Calculated properties

1. α-quartz SiO2 (P3221): DFT (LDA) energy per atom referenced to the P41212 structure -11.75 meV/atom